{"compound": "LaAgW2O8", "space_group": "C2/m", "system": "(11-1) surface, ending in 2 O over WO, from the bulk band edges", "method": "HSE06 hybrid DFT", "ionization energy [eV]": 7.23}